Calculated properties

r²SCAN+U run on K3NpPu2O9 in Cm finished: abs(m_spin) on Np (SOC) = 1.02 μ_B
r²SCAN run on Sc2CrTeO8 in Cmmm finished: electric field gradient V_zz at Sc = 2.65 ×10²¹ V/m², η of the EFG at Sc = 0.09, abs(C_Q) for Sc = 14.1 MHz, highest Sc NQR frequency = 3.02 MHz, electric field gradient V_zz at Cr = 12.5 ×10²¹ V/m², η of the EFG at Cr = 0.09